Simulation summary

| formula | space group | functional | remark | ω_max(Γ) [1/cm] |
|---|---|---|---|---|
| NaSbF4 | R-3m | GGA-PBE | without LO-TO splitting | 417 |